{"compound": "YNiGe2", "space_group": "Cmcm", "system": "(001) surface, 8.3 Å film", "method": "optPBE-vdW", "electronic density of states near the Fermi level (within about 0.2 eV) [states/eV per atom]": 0.476}
{"compound": "Sc4GaAlN2", "space_group": "P-6m2", "method": "hybrid DFT (HSE06)", "electronic density of states near the Fermi level (within about 0.2 eV) [states/eV per atom]": 0.429}
{"compound": "Ga2Co3V", "space_group": "P4/mmm, #123", "method": "DFT (PBEsol)", "electronic density of states near the Fermi level (within about 0.2 eV) [states/eV per atom]": 0.731, "polycrystalline shear modulus in the Voigt-Reuss-Hill approximation [GPa]": 95.31, "VRH Young's modulus [GPa]": 249.2, "elastic stiffness c11 [GPa]": 328.2, "elastic stiffness c12 [GPa]": 139.3, "elastic stiffness c13 [GPa]": 181.8}
{"compound": "Y2HfGa2", "space_group": "P4/mbm", "system": "(100) surface, 18.2 Å film", "method": "DFT (PBEsol)", "electronic density of states near the Fermi level (within about 0.2 eV) [states/eV per atom]": 1.060}